r2SCAN-L gives Sn on the Cr site (Sn<sub>Cr</sub>) in tetragonal MnZnCr<sub>4</sub>S<sub>8</sub> (space group I-4m2) (1 of 8 replaced) (remark: doubtful: the moment doesn't fit the electron count, so bands are partly filled on this k-mesh) a total spin magnetic moment of the cell of 10.1 μ_B and a maximum spin magnetic moment on a single atom of 4.203 μ_B.
vdW-DF2 gives Sn on the Sb site (Sn<sub>Sb</sub>) in cubic Nb<sub>3</sub>Sb<sub>2</sub>Te<sub>5</sub> (space group I-43m) (1 of 8 replaced) a total spin magnetic moment of the cell of 0.996 μ_B and a maximum spin magnetic moment on a single atom of 0.139 μ_B.
PBEsol gives a neutral vanadium antisite on the Ta site in tetragonal TaVPt<sub>6</sub> (space group P4/mmm) (supercell of 32 atoms) (remark: doubtful) a total spin magnetic moment of the cell of 8.869 μ_B.
BEEF-vdW predicts that In on the Ge site (In<sub>Ge</sub>) in natisite-type Na<sub>2</sub>TiGeO<sub>5</sub> (1 of 4 replaced) has a total spin magnetic moment of the cell of 1 μ_B and a maximum spin magnetic moment on a single atom of 0.081 μ_B.
PBEsol predicts that Pd on the Mg site (Pd<sub>Mg</sub>) in tetragonal magnesium aluminate (MgAl<sub>2</sub>O<sub>4</sub>) (space group I4<sub>1</sub>/amd) (1 of 4 replaced) has a total spin magnetic moment of the cell of 1.999 μ_B and a maximum spin magnetic moment on a single atom of 1.228 μ_B.
r2SCAN+rVV10 gives Cu on the S site (Cu<sub>S</sub>) (site 2 of 3) in monoclinic pentavanadium octasulfide (V<sub>5</sub>S<sub>8</sub>) (space group C2/m) (1 of 16 replaced) a total spin magnetic moment of the cell of 19 μ_B and a maximum spin magnetic moment on a single atom of 1.992 μ_B.
LDA gives Ru on the In site (Ru<sub>In</sub>) in thortveitite-type indium germanate (space group C2/m) (1 of 6 replaced) a total spin magnetic moment of the cell of 1.074 μ_B and a maximum spin magnetic moment on a single atom of 0.815 μ_B.
PBEsol gives a neutral Sn vacancy (4-fold site) in Sn2Ge3SiN8 (space group R3m) (28-atom cell) a total spin magnetic moment of the cell of 4 μ_B and a maximum spin magnetic moment on a single atom of 0.654 μ_B.
r²SCAN predicts that a neutral vacant O site (Va<sub>O</sub>) (site 2 of 4) in triclinic AgNiSO<sub>4</sub>F (space group P-1) (supercell of 32 atoms) has a total spin magnetic moment of the cell of 0.000 μ_B and a maximum spin magnetic moment on a single atom of 1.722 μ_B.
r2SCAN+rVV10 gives Bi on the Pb site (Bi<sub>Pb</sub>) in cubic NaPbIrH<sub>6</sub> (space group F-43m) (1 of 4 replaced) (remark: doubtful) a total spin magnetic moment of the cell of 0.309 μ_B and a maximum spin magnetic moment on a single atom of 0.043 μ_B.
vdW-DF-C09 gives B on the Ge site (B<sub>Ge</sub>) in monoclinic hafnium germanate (HfGeO<sub>4</sub>) (space group C2/c) (1 of 4 replaced) a total spin magnetic moment of the cell of 1 μ_B and a maximum spin magnetic moment on a single atom of 0.156 μ_B.
r2SCAN+rVV10 predicts that triclinic Ni<sub>2</sub>B<sub>2</sub>ClF<sub>9</sub> (space group P1) (two solute atoms far from each other) (remark: not the ground state) has a total spin magnetic moment of the cell of 8 μ_B, a maximum spin magnetic moment on a single atom of 1.762 μ_B and a pair association energy (negative favors association) of 0.405 eV.
vdW-DF-C09 predicts that Bi substituting for Mg (site 2 of 2) in MgTiSiO5 (space group P1) (1 in 4) has a total spin magnetic moment of the cell of 1 μ_B and a maximum spin magnetic moment on a single atom of 0.363 μ_B.
LDA predicts that a neutral vacant Al site (Va<sub>Al</sub>) in trigonal Al<sub>2</sub>WO<sub>6</sub> (space group P-31m) (supercell of 27 atoms) has a total spin magnetic moment of the cell of 2.98 μ_B and a maximum spin magnetic moment on a single atom of 0.374 μ_B.
AM05 gives the neutral Zr self-interstitial (Zr<sub>i</sub>) in monoclinic strontium zirconate (SrZrO<sub>3</sub>) (space group C2/m) (supercell of 40 atoms) (remark: doubtful: the moment doesn't fit the electron count, so bands are partly filled on this k-mesh) a total spin magnetic moment of the cell of 0.728 μ_B and a maximum spin magnetic moment on a single atom of 0.280 μ_B.
r2SCAN+rVV10 predicts that Cd on the Li site (Cd<sub>Li</sub>) in layered LiRhO<sub>2</sub> (space group R-3m) (1 of 13 replaced) (remark: doubtful: the moment doesn't fit the electron count, so bands are partly filled on this k-mesh) has a total spin magnetic moment of the cell of 0.854 μ_B and a maximum spin magnetic moment on a single atom of 0.075 μ_B.